Calculated properties

DFT-r2SCAN predicts that an O atom (neighbours Ga at 1.86 Å (which has 3 O), Zn at 1.99 Å (4 O), In at 2.09 Å (5 O); 2.78 Å from the defect) at an O vacancy (charge 0; the missing O was bonded to 2 Ga and 1 Zn; nearest metals Ga at 1.3 Å, Ga at 1.5 Å, Zn at 3.1 Å, Ga at 3.9 Å and In at 3.9 Å) in InGaZnO4 in a low-density amorphous state at 5.24 g/cm³ (remark: not checked against measurements; a learned potential made the glass; with the core hole its sign may differ) has an initial-state O 1s binding-energy shift (relative to its element's mean in the defect-free film) of -0.41 eV and an initial-state O 1s binding-energy shift (relative to the same atom without the defect) of -0.21 eV.

DFT-HSE06 predicts that Ta on Hf's site next to Zr on Hf's site in monoclinic HfO2 (P21/c) (charge 0, spin 1/2, about C1 symmetry, nucleus: Hf with 7 O at 2.04 to 2.25 Å, 3.42 Å from the atom with the most spin) (remark: hardly checked against measurements for such a metal; the isotropic part lacks core polarization) has a principal ¹⁷⁷Hf hyperfine value (smallest in size) of 22.8 MHz, a principal ¹⁷⁷Hf hyperfine value (middle in size) of 24.0 MHz and a principal ¹⁷⁷Hf hyperfine value (largest in size) of 24.6 MHz.

DFT-PBEsol predicts that Mg5 cluster on Mo(110) (unreacted with the surface) (remark: the same calculation in r2SCAN+rVV10 missed its lab check) has an energy of the heaped or upright form less the flat-lying form of 1.41 eV.

PW6B95-D3(BJ)//ωB97X-D3(BJ) gives the pre-reaction complex of the gas-phase protolysis RuClF(CO)3 + HF → RuF2(CO)3 + HCl (singlet state) (remark: not checked against measurements) an enthalpy at 298 K relative to the separated reactants of -80.6 kJ/mol.

DFT-r2SCAN predicts that Mn substituting for Al at the coincidence interface of NiAl(110) with N-terminated wurtzite AlN(000-1) (areal solute density 1/0.93 nm⁻², commensurate 8:11 surface cells, θ = 12.4°, ε(AlN) = 3.7%, -2.7%) (remark: this method missed its lab check; an idealized interface, with no sites tried inside the AlN; the conductor would break within itself first) has a Rice-Wang change in the work of separation per solute atom (negative if embrittling) (solute on the NiAl fracture surface) of -0.06 eV and a change in the work of separation per area (solute on the NiAl fracture surface) of -0.01 J/m².

DD-r2SCAN + one-dimensional multiphonon theory with HSE06 coupling predicts that a N_i center in GaAs (M_tot = 1 μ_B at q = 0, M_tot = 0 μ_B at q = -1) (remark: such values missed their lab check badly, and real capture can be far faster) has a direct multiphonon capture cross-section at 300 K (electron capture at charge 0) of 2.5e-15 cm².

LAK on r2SCAN geometries gives an O atom (bonded to 1 In, 1 Ga and 1 Zn; to 1 In, 1 Ga and 2 Zn without the defect; 3.36 Å from the defect) at interstitial H (charge -1; as H on metal; nearest metals Zn at 1.6 Å, Ga at 1.8 Å, Zn at 2.9 Å, Ga at 3.0 Å and Ga at 3.3 Å) in amorphous In-Ga-Zn-O (In:Ga:Zn = 1:1:2) (remark: such values missed their lab check; a learned potential made the glass; usually not the lowest form at this charge; includes a lasting rearrangement of the glass) a quadrupole coupling C_Q of ¹⁷O of 3.83 MHz.

DD-r2SCAN gives a nearest-neighbor Al_C–Ge_C pair in diamond (C) (lowest-energy configuration for each charge state) (remark: the pair may not be bound) a transition level above valence band (+1/0) of 2.67 eV, a pressure coefficient of the transition level's height above the valence band (+1/0) of 12 meV/GPa and a pressure coefficient of the transition level's depth below the conduction band (+1/0) of -6 meV/GPa.

CCSD(T)//ωB97X-D3(BJ) predicts that the reaction of AlH(CH3)2 with CH3CH2OH to form Al(CH3CH2O)(CH3)2 and H2 in the gas phase has a reaction enthalpy at 298 K of -134.8 kJ/mol.

HSE06-D3(BJ) on r2SCAN+rVV10 geometries gives a bilayer of GaSe-type Ga2SeTe (Se-Ga-Ga-Te from the bottom) on ZrSe2 in AbC BaaB stacking (stacking sequence read from the bottom up, capital letters denote anions, lattice-matched by strain) (remark: not checked against measurements; sensitive to the layer spacing, which this method didn't relax) an energy relative to AbC AccA stacking of 15.22 meV per unit cell.

r2SCAN+rVV10//rev-vdW-DF2 gives Mo(N(CH3)2)4 adsorbed on Si-terminated tetragonal MoSi2(112) precovered with 4.8 CH3 per nm² (simulation cell of 1.65 nm² in the surface plane) (remark: the same calculation in rev-vdW-DF2 missed its lab check on clean surfaces) an adsorption energy (negative if bound) of -0.87 eV.

DFT-r2SCAN predicts that an N vacancy decorated with 2 F atoms in the interfacial region of SiO2 on the polar faces of GaN (at a depth of 1.3 Å in GaN, measured from interface 1 between its Ga face (0001) and SiO2) (remark: one site in one model; the same calculation in HSE06 missed its lab check) has a transition level above valence band of GaN (+1/-1) of 2.20 eV.